We ran r2SCAN+D3(BJ)-ATM on tetragonal Sr₂YAgF₈ (I4/mmm, no. 139) (remark: doubtful) and found that its m_h* (harmonic average over directions) is 7.412 m₀. We ran PBEsol on orthorhombic Na₂PbCl₄ (Cmmm, no. 65) and found that its m_h* (harmonic average over directions) is 1.741 m₀, its G_Hill is 8.39 GPa, its Young's modulus E in the Hill approximation is 21.03 GPa, its Poisson's ratio from the Hill-averaged bulk and shear moduli is 0.254 and its longitudinal wave velocity of the polycrystalline aggregate is 2.713 km s⁻¹. When orthorhombic LaSc₂In₂N₅ (Imm2, no. 44) is calculated with r²SCAN (remark: doubtful), the m_h* (harmonic average over directions) is 0.544 m₀. When cubic SrCaGe (F4̄3m, no. 216) is calculated with OFR2, the m_h* (harmonic average over directions) is 0.600 m₀. When cubic Mg₄SiGeO₈ (F4̄3m, no. 216) is calculated with WC (remark: doubtful), the m_h* (harmonic average over directions) is 2.105 m₀. We ran r²SCAN on orthorhombic Sc₃In₂GaN₆ (Amm2, no. 38) and found that its m_h* (harmonic average over directions) is 0.643 m₀. We ran r²SCAN on monoclinic SrGeAs₂O₈ (C2/m, no. 12) (remark: doubtful) and found that its m_h* (harmonic average over directions) is 2.014 m₀. When tetragonal AgAlSnTe₄ (I4̄, no. 82) is calculated with r2SCAN+rVV10, the m_h* (harmonic average over directions) is 0.251 m₀. When tetragonal Rb₂LiIrCl₆ (I4/m, no. 87) is calculated with r²SCAN (remark: doubtful), the m_h* (harmonic average over directions) is 2.139 m₀, the G_Hill is 13.77 GPa, the Young's modulus E in the Hill approximation is 35.46 GPa, the elastic stiffness coefficient c11 is 48.40 GPa and the elastic stiffness coefficient c12 is 14.04 GPa. We ran r2SCAN+D3(BJ) on BeZn3Te2S2 (C2) and found that its m_h* (harmonic average over directions) is 0.380 m₀. When BiP3O4F4 (P1) is calculated with r2SCAN+D4 (remark: doubtful), the m_h* (harmonic average over directions) is 1.938 m₀. When KRbNa2S2 (P4mm) is calculated with MS2 (remark: doubtful), the m_h* (harmonic average over directions) is 1.544 m₀. We ran r2SCAN+SOC on cubic LiMgRhH₆ (F4̄3m, no. 216) and found that its m_h* (harmonic average over directions) is 0.635 m₀. We ran r²SCAN on rhombohedral RbMgZnBO₃Br₂ (R3, no. 146) (remark: doubtful) and found that its m_h* (harmonic average over directions) is 2.224 m₀. When Rb2BaMgSb2 (P-4m2) is calculated with optB88-vdW (remark: doubtful), the m_h* (harmonic average over directions) is 2.563 m₀. We ran LDA on monoclinic Mg₂ZrS₃O (Cm, no. 8) and found that its m_h* (harmonic average over directions) is 0.566 m₀. When tetragonal BeHgZn₂Te₄ (I4̄, no. 82) is calculated with mTASK, the m_h* (harmonic average over directions) is 0.249 m₀. We ran PBEsol on Sr2Sc2O5 (P4/mmm) (remark: doubtful) and found that its m_h* (harmonic average over directions) is 1.133 m₀. When ZnHfS3 (R-3c) is calculated with r²SCAN, the m_h* (harmonic average over directions) is 0.418 m₀ and the highest Γ-point phonon frequency of the simulation cell is 394.8 cm^-1. We ran r²SCAN on trigonal AgGaPH (P3m1, no. 156) and found that its m_h* (harmonic average over directions) is 0.300 m₀. When Au2WS4 (I-42m) is calculated with optB88-vdW, the m_h* (harmonic average over directions) is 0.634 m₀. We ran PBEsol on monoclinic CdZn₂STeSe (C2, no. 5) and found that its m_h* (harmonic average over directions) is 0.212 m₀, its G_Hill is 22.77 GPa, its Young's modulus E in the Hill approximation is 60.42 GPa, its Poisson's ratio from the Hill-averaged bulk and shear moduli is 0.327 and its longitudinal wave velocity of the polycrystalline aggregate is 4.059 km s⁻¹. When trigonal SrMg₂S₃ (P3̄m1, no. 164) is calculated with PBEsol+D3(BJ), the m_h* (harmonic average over directions) is 0.460 m₀. When monoclinic Sr₂AgAuO₄ (C2/m, no. 12) is calculated with r²SCAN (remark: doubtful), the m_h* (harmonic average over directions) is 1.658 m₀.